1. BiSbSe3 in R3m, rhombohedral, V_Se^{×} (next to 3 Sb), 35-atom cell: PBE0 calculated widest band gap in the vicinity of the Fermi level 1.402 eV, calculated gap between the highest occupied and lowest unoccupied levels 1.402 eV